| crystal | symmetry | theory | bare conduction-electron plasma energy Ep [eV] | smallest principal Drude plasma energy ħω_p [eV] | lowest plasmon energy ħω_pl [eV] | plasmonic FOM (−Re ε/Im ε) at 633 nm | solar absorptivity of the opaque material [%] | daylight transmittance of a 10 nm film [%] |
|---|---|---|---|---|---|---|---|---|
| orthorhombic Al₅CaPdPt | Imm2, #44 | r2SCAN | 5.12 | 4.84 | 15.18 | 0.20 | 37 | 24 |
| SrPtZn2 | Cmcm | r2SCAN | 4.51 | 3.01 | 10.50 | 0.73 | 36 | 35 |